Simulation summary

| Compound | Symmetry | Case | Theory | Result |
|---|---|---|---|---|
| TiNbAlC | P-3m1 | P-3m1 order with 0% unlike pairs | r2SCAN meta-GGA | density of states within about 0.4 eV of the Fermi energy 0.327 states/eV per atom |
| Nb3Co8Pt | P3m1 | at 9 GPa | r2SCAN meta-GGA | density of states within about 0.4 eV of the Fermi energy 1.099 states/eV per atom; spin polarisation near the Fermi level -27.42 %; maximum spin magnetic moment on a single atom 1.678 μB |